gaseous MnBr(CO)3, name: bromotricarbonylmanganese by binary-encounter-Bethe (BEB) theory on G0W0 levels//ωB97X-D3(BJ) (remark: not checked against measurements) → total ionization cross section at an incident electron energy of 70 eV 15.8 Å², total ionization cross section at an incident electron energy of 100 eV 16.1 Å², total ionization cross section at an incident electron energy of 200 eV 13.8 Å², total ionization cross section at an incident electron energy of 500 eV 8.64 Å², total ionization cross section at an incident electron energy of 1000 eV 5.38 Å²
the reaction SiHI3* → SiI3* + H* on Si-terminated ZrSi2(021) (axes c < a < b) by RPBE//rev-vdW-DF2 (remark: the path may rise further; only an estimate, as no saddle converged; the reactant is unbound in this method, so this means little; the top lies below the separated reactants or products) → activation barrier relative to the adsorbed reactant -0.22 eV
gaseous RhH(GeH3)Cl3 by ωB97X-D3(BJ) (remark: a species has a lower, rearranged form) → molecular dipole moment 3.32 D
substitutional Cl at the O site in low-density amorphous InGaZnO₄ (ρ = 5.53 g/cm³) by DD-PBE0 (remark: a learned potential made the glass; not checked against measurements; a lower hop is often missed; one hop doesn't show how mobile it is; the sites that gave a value needn't be typical) → spread (standard deviation) across sites of the lowest one-hop diffusion barrier of Cl, charge +1 0.47 eV
CH₃CH₂O on the (0001) surface of ruthenium precovered with 11.8 fluorine atoms per nm², 1.02 nm² cell by rev-vdW-DF2 → net adsorbate charge (Bader partitioning of the electron density) -0.24 e, change in work function due to adsorption -0.84 eV, highest unscaled harmonic adsorbate frequency ω_max 3075 1/cm
aminated monoclinic HfO2(001), with 3.8 bridging NH2 and 3.8 bridging OH per nm², band of the Mo-O stretch of O bonded to Mo (one mode per cell) at the reacting site after the step N-H* + MoO2Cl2 → N-MoO2Cl* + HCl, 1.1 nm² cell by GGA-PBEsol (remark: not checked against measurements; the product may have lower forms; rough, from few k-points) → infrared band strength per cell, summed over the two in-plane axes 35 km/mol
monoclinic ZrO2 in P21/c, N on O's site next to Ta on Zr's site, charge +1, spin 1/2, on the O site with 3 Zr at a mean 2.09 Å, about C1 symmetry, nucleus: Zr with 6 O at 2.06 to 2.25 Å and 1 N at 2.18 Å, 2.18 Å from the atom with the most spin by HSE (remark: this charge is never the stable one) → site spin magnetisation (Voronoi-cell integration) 0.002 electrons, s-orbital spin population in the atom's PAW sphere -0.002 electrons, integrated d spin density inside the atomic PAW sphere -0.003 electrons, f component of the site's PAW-sphere spin magnetisation 0.001 electrons
iridium (Ir) in Fm3̄m, cleavage along a (100) plane decorated with H interstitials, 13.54 H per nm² or 1 per primitive cell of the plane, neutral cell, cut between atomic planes 1.92 Å apart by r2SCAN+rVV10 on r2SCAN geometries (remark: not checked against measurements) → change in unrelaxed cleavage energy per H atom with respect to the pristine crystal -2.01 eV, maximum traction under rigid separation (estimated at the r2SCAN peak-traction opening) 23.8 GPa, relative shift of the maximum traction from the pure-crystal value, estimated at the opening of maximum traction in r2SCAN -53.3 %